Calculated properties

- InSiSe3 in R-3: r²SCAN+rVV10 modulus of elasticity in shear 19 GPa, Young modulus 47 GPa
- Ba2CdNbO6 in Fm-3m: r²SCAN modulus of elasticity in shear 59 GPa, Young modulus 151 GPa
- MgRhBi in I4/mmm: r²SCAN+rVV10 modulus of elasticity in shear 34 GPa, Young modulus 89 GPa
- Ca2FeOsO6 in Pca21: r²SCAN+U modulus of elasticity in shear 82 GPa, Young modulus 212 GPa
- BaIr2O6 in P-31m: r²SCAN modulus of elasticity in shear 33 GPa, Young modulus 90 GPa
- Sr2ZrO4 in Pbca: r²SCAN modulus of elasticity in shear 55 GPa, Young modulus 144 GPa
- YZr2N3 in P-3m1: r²SCAN modulus of elasticity in shear 150 GPa, Young modulus 370 GPa
- ZnHfF6 in R-3: r²SCAN modulus of elasticity in shear 23 GPa, Young modulus 44 GPa
- BaGaC3 in P6/mmm: r²SCAN modulus of elasticity in shear 50 GPa, Young modulus 129 GPa
- BeAl2O4 in Pnma: r²SCAN modulus of elasticity in shear 163 GPa, Young modulus 398 GPa; vs observed: shear modulus 160 GPa (chrysoberyl, single crystal, 298 K, isotropic average), Young's modulus 470 GPa (chrysoberyl, single crystal, approximate value)
- CsBa5Ta4Nb2O18 in P-6m2: r²SCAN modulus of elasticity in shear 78 GPa, Young modulus 201 GPa
- Ag2CuO4 in P21: r²SCAN+U modulus of elasticity in shear 40 GPa, Young modulus 104 GPa
- MgAl8NO13F3 in P-1: r²SCAN+rVV10 modulus of elasticity in shear 67 GPa, Young modulus 173 GPa
- MoZnAl2 in I4/mmm: r²SCAN modulus of elasticity in shear 114 GPa, Young modulus 274 GPa
- MgCd3Sb2As6 in P1: r²SCAN+rVV10 modulus of elasticity in shear 20 GPa, Young modulus 52 GPa
- CaNiO3 in Cmcm: r²SCAN modulus of elasticity in shear 107 GPa, Young modulus 267 GPa